Formula; Case; Functional; Remark; Result
Sn at the Σ3 (112)[1-10] CTB in BCC Mo; on Mo sites, solute coverage 8.22 atoms/nm²; LAK + Landauer transport; "the same calculation in r2SCAN missed its lab check on pure metals' clean boundaries; the solute changed the boundary's structure; may not be converged"; "specific resistance added to the clean boundary's 0.578 fΩ m²; specific resistance 1.25 fΩ m²; mean electron reflection probability 59.1 %; Landauer conductance per area 0.4712 ×10¹⁵ S/m²"
N guest atom in an interstitial hole of the asymmetric 70° (10 -6 -4 1)/(8 -6 -2 -9) grain boundary of A3 (hcp) Ru; rank 1 among 130 sites, lowest MLIP energy first, solute density 0.99 nm⁻²; r²SCAN + Landauer transport; this method missed its lab check on pure metals' clean boundaries; "specific resistance added to the clean boundary's -0.027 fΩ m²; specific resistance 0.733 fΩ m²; mean electron reflection probability (incident from the (10 -6 -4 1) grain) 50.7 %; mean electron reflection probability (incident from the (8 -6 -2 -9) grain) 56.6 %; Landauer conductance per area 0.7317 ×10¹⁵ S/m²"
C at the [1-10]-tilt Σ11 (113) symmetric grain boundary in fcc Cu; interstitial segregant, 3.14 atoms/nm² of boundary; PBEsol + Landauer transport; the same calculation in r2SCAN missed its lab check on pure metals' clean boundaries; "specific resistance added to the clean boundary's 0.373 fΩ m²; specific resistance 0.438 fΩ m²; mean electron reflection probability 33.2 %; Landauer conductance per area 0.7580 ×10¹⁵ S/m²"